Cu diffusion along the Σ7 (0001) twist grain boundary in hcp Ru by RPBE (remark: the same calculation in r2SCAN missed its lab check) => migration energy of the Cu–vacancy pair on Ru sites along [31̄2̄0] 1.57 eV, migration energy of the Cu–vacancy pair on Ru sites along [1̄54̄0] 1.57 eV